Computed values

1. Rb₂CdHfS₄ (rubidium cadmium hafnium sulfide) (P6̄m2, #187): PBE volume per atom 32.2 Å³/atom